Calculated properties

Formula & Symmetry & Theory & Result \\
\hline
Sr4HfTiO8 & Pbam & r2SCAN & volumetric mass density 5.85 g/cc; ΔE vs. competing phases 102 meV atom⁻¹; E_coh 6.23 eV atom⁻¹ \\
monoclinic CaNiScO4 & P2/c, no. 13 & r2SCAN+U & volumetric mass density 3.90 g/cc; ΔE vs. competing phases 50 meV atom⁻¹ \\
monoclinic Ti5NbTe8 & Pm, no. 6 & PBEsol & volumetric mass density 6.99 g/cc; ΔE vs. competing phases 29 meV atom⁻¹; total DOS at the Fermi energy 0.75 per eV per atom \\
trigonal Zn3NiTe5 & P3, no. 143 & r2SCAN+rVV10 & volumetric mass density 6.18 g/cc; ΔE vs. competing phases 39 meV atom⁻¹; E_coh 2.90 eV atom⁻¹; total DOS at the Fermi energy 0.19 per eV per atom \\